First-principles data

With r²SCAN+D3(BJ), we obtain for a sheet of SnTiNb2S8 [C2] (2 layers) a cleavage energy of 0.41 J/m2.
With rVV10, we obtain for an ultrathin sheet of ordered Hf0.5Zr0.25Ti0.25Se2 [C2/m, No. 12] (1L nanosheet) a cleavage energy of 0.42 J/m2.